compound; space group; case; observed; functional; ΔHf [eV per atom]
MgGeO3; P63/mmc; no spin; MgGeO3 (phase not stated): formation enthalpy = -1208.3 kJ/mol, or -2.5046 eV/atom (298 K); r2SCAN+U; -2.26
Ca2O4Pt; Pbam, No. 55; -; -; r2SCAN meta-GGA; -2.21
BGd6Si3; Amm2, No. 38; -; -; r2SCAN meta-GGA; -0.54
NiAs-type TiSe; P63/mmc; -; TiSe (phase not stated): formation enthalpy = -222 kJ/mol (298.15 K, provisional value, uncertainty 42 kJ/mol, phase homogeneity range uncertain, calorimetry); r2SCAN+D4; -1.27
GeIn2Te3; Imm2, No. 44; -; -; r2SCAN meta-GGA; -0.25
3R-CuO2Rh; -; -; -; r2SCAN meta-GGA; -0.80
BNb2Ti; Cmcm, No. 63; -; -; r2SCAN meta-GGA; -0.39
Ba3ScTe5; P63/mcm; -; -; r2SCAN+rVV10; -1.82
AuO3V; Fmmm, No. 69; -; -; r2SCAN meta-GGA; -1.68
Sr2Th2As3P; R-3m; -; -; r2SCAN+rVV10; -1.61
Ga3HO5Sc; C2/m, No. 12; -; -; HSE06 hybrid DFT; -2.06
Ag3Mg2In3S8; R-3m; -; -; r2SCAN meta-GGA; -0.80
BRu3Th; Pm-3m, No. 221; -; -; r2SCAN meta-GGA; -0.51
Hf3In2P2; R-3m, No. 166; -; -; r2SCAN meta-GGA; -0.79
AgBiCu2MgPd; Cm, No. 8; -; -; r2SCAN meta-GGA; -0.09
H3SeTi2; P-3m1, No. 164; -; -; r2SCAN meta-GGA; -0.72
AuCa2P; R-3m, No. 166; -; -; HSE06 hybrid DFT; -0.94
KCu2Au3; P6/mmm; -; -; r2SCAN meta-GGA; -0.15
Li5Al10Nb3V2N20; P21; -; -; r2SCAN meta-GGA; -1.32
Sc3ZrRu4; Im-3m; -; -; SCAN; -0.70
Ag7Ge2Pd2Ru4SiZn2; P4/mmm, No. 123; -; -; DFT (PBEsol); -0.23
Ni11O13Zn2; Immm, No. 71; -; -; r2SCAN+U; -1.29
Ir2MgP2; P3221, No. 154; -; -; DFT (PBEsol); -0.51
BiF6InNa; F-43m, No. 216; -; -; r2SCAN meta-GGA; -2.40
magnesium nitrate; Pa-3, No. 205; -; formation enthalpy = -188.97 kcal/mol (298 K); HSE06 hybrid DFT; -0.87
Ba2MnO3; C2/c, No. 15; -; -; r2SCAN+U; -2.60
Ge2Se6SnTi; R3, No. 146; -; -; r2SCAN+rVV10; -0.59
C5Cl4Hf7; P-3m1, No. 164; -; -; r2SCAN meta-GGA; -1.46
As2CsGaZn; Pnma, No. 62; -; -; HSE06+D3; -0.47
AuLiMn; P4/nmm, No. 129; -; -; r2SCAN meta-GGA; -0.33
Ca4DyO5; R-3m, No. 166; -; -; r2SCAN meta-GGA; -3.18
MgSn(BO3)2; R-3; -; -; r2SCAN meta-GGA; -2.52